DFT results

We ran r2SCAN+D3(BJ)-ATM on Tl_{Si} in InSiTe3 (P-31m, no. 162) (with 25% thallium) (remark: doubtful: the moment doesn't fit the electron count, so bands are partly filled on this k-mesh) and found that its net μ_spin per cell is 0.556 μ_B and its highest spin moment of any atom is 0.064 μ_B.